Compound, Space group, System, Theory, Remark, Result
"single Cu adatom at an W-substituted A-type step of Cu(111), with every second edge atom replaced by W", -, -, transition-state theory on RPBE with PBEsol's prefactor, the same calculation in r2SCAN+rVV10 missed its lab check on barriers; the slab's magnetism may be an artefact; the added element's arrangement is assumed, k_edge per path for hopping along the step foot (T = 25 °C) 450000 s⁻¹; k_edge per path for hopping along the step foot (T = 100 °C) 1.1e+07 s⁻¹; k_edge per path for hopping along the step foot (T = 250 °C) 4.4e+08 s⁻¹; k_edge per path for hopping along the step foot (T = 400 °C) 3.4e+09 s⁻¹
gaseous c-C4H2F6, -, "name: 1,1,2,2,3,3-hexafluorocyclobutane", ωB97X-D3(BJ), -, shortest bond distance r(C–F) 1.334 Å; length of the longest C–F bond 1.349 Å; C-C bond length (min.) 1.538 Å; bond length r_max(C–C) 1.564 Å; r(C–H) 1.090 Å
amorphous InGaZnO4 of low density (5.53 g/cm³), -, "O atom (bonded to 3 In and 1 Zn; 3.23 Å from the defect) at an O vacancy (charge +2; the missing O was bonded to 2 In and 1 Zn; nearest metals In at 2.2 Å, In at 2.4 Å, Zn at 2.6 Å, Zn at 3.7 Å and Zn at 3.7 Å)", HSE06 on r2SCAN geometries, such values missed their lab check; a learned potential made the glass, ¹⁷O quadrupole coupling C_Q (eQV_zz/h) -1.39 MHz
MgCl2(10-14), -, "reaction Mg(NH3)* + NH3(g) → Mg(NH3)2* at a top Mg atom (originally bonded to 5 Cl), 1.56 nm² cell", RPBE//r2SCAN+rVV10, not checked against measurements; a state may be metastable, ΔE_uptake of the ligand -0.26 eV
4H-SiC, "P6_3mc, No. 186", "Sc_{Si} center, 4H, Si(k) site, q = -1, defect concentration 1×10²⁰ cm⁻³, free-carrier scattering neglected, directionally averaged", HSE06 (partly with r2SCAN force constants) + T-matrix and Boltzmann transport, "the same calculation in r2SCAN missed its lab check on dopants that give free carriers; from a small supercell, whose images affect the defect strongly", "κL (300 K, defect mass perturbation only) 370 W/(m K)"
gas-phase dissociative ionization e⁻ + SnMe2(NH2)2 → SnMe2(NH2) + NH2⁺ + 2 e⁻, -, -, PBE0-D3(BJ)//ωB97X-D3(BJ), not checked against measurements, thermochemical onset at 0 K 14.17 eV
antipolar orthorhombic (Pbca) HfO2 with Ba on 6.25% of the cation sites and compensating vacancies on 3.12% of the O sites, -, "stress-free, one quasi-random Hf30Ba2O62 cell", r2SCAN+rVV10, -, V/N_cation 33.57 Å^3
2H-WSe2, -, "Ta_{W} center, 2H polytype, at the measured lattice, charge -1, atom: W with 6 Se at 2.52 to 2.53 Å, 3.3 Å from the defect", r2SCAN ΔSCF, "such values missed their lab check, which had only other elements", "ΔEB(W 4f) relative to the perfect crystal -0.45 eV; W 4f BE shift due to initial-state effects, relative to the perfect lattice -0.45 eV; final-state term of the W 4f CLS (referenced to the defect-free bulk) 0.00 eV"
aluminum ad-atom on a single freestanding sheet of 2H-phase WS2, -, -, r2SCAN+rVV10 + SOC, "a shallow level, mostly set by the cell's size; depends on the cell's size; such values missed their lab check", (+/0) donor level above the valence band 1.26 eV; (+/0) donor level below the conduction band 0.45 eV; absolute (+1/0) transition level (vacuum level = 0) -4.46 eV
"Ta_2 on Si(111):CH3, one CH3 per outermost Si atom", -, "lowest total energy among the structures sampled, no cluster-surface reaction", HSE06+D3(BJ)//r2SCAN+rVV10, the same calculation in r2SCAN+rVV10 missed its lab check; may include a change of the surface itself; rests on an intact structure that is metastable against reacting with the surface; a lower structure may have been missed, per-atom dissociation energy of the supported cluster into isolated adatoms 1.95 eV; ΔE for detaching one adatom to infinite separation on the surface 3.90 eV
gas-phase dissociative ionization e⁻ + Mo(NtBu)2H2 → Mo(NtBu)2H⁺ + H + 2 e⁻, -, -, B2GP-PLYP-D3(BJ)//ωB97X-D3(BJ), not checked against measurements, thermochemical onset at 0 K 9.31 eV
wurtzite Al0.75Sc0.25N doped with Ca on 18.8% of cation sites and charge-compensated by vacancies on 6.25% of the N sites, -, "zero stress, one Al27Sc12Ca9N45 special quasirandom structure (SQS)", r2SCAN+rVV10, -, static dielectric constant perpendicular to c at fixed strain 11.09; static k value along c at fixed strain 18.71